titanium indium gallium selenide (Ti6InGaSe) in F-43m
functional: HSE06
mixing enthalpy with respect to Fm-3m Ti6Ga2Se and Fm-3m Ti6In2Se: 5.684 meV per atom